DFT results

When Hf_La in Al6La2Zn3 in No. 157 (1 in 6) is calculated with PET-MAD-S 1.6 (machine-learned potential), the energy of substitution is 2.1 eV. We ran PET-OMAD-S (machine-learned potential) on Bi_Sn (site 5 of 5) in Ge3Si4Sn5 in No. 6 (1 in 10) and found that its energy of substitution is 0.6 eV.